Within HSE06-D3(BJ)//r2SCAN+rVV10, bis(cyclopentadienyl)dimethylhafnium adsorbed on a full inhibitor layer of bis(dimethylamino)dimethylsilane (bound by SiMe2(NMe2)2 + H* → SiC4H12N* + C2H7N; 2.1 per nm²), less one molecule per cell, on a-SiO2 slab with 4.1 surface OH per nm² (1.45 nm² cell) (remark: not checked against measurements; one patch of a glass that a learned potential made; the reference layer relaxed to a lower form; the slab has a lower form) is found to have a ΔE_ads for the molecularly adsorbed state (negative = stable) of -0.94 eV.